Calculated properties

cubic WRu2In [Fm-3m, cubic]; r²SCAN+SOC; density of states within about 0.2 eV of the Fermi energy 1.184 states/eV per atom; Fermi-surface average of vF 1.840 10⁵ m/s
WMoCSi [P3m1]; GGA-PBE; density of states within about 0.2 eV of the Fermi energy 0.345 states/eV per atom; Fermi-surface average of vF 4.417 10⁵ m/s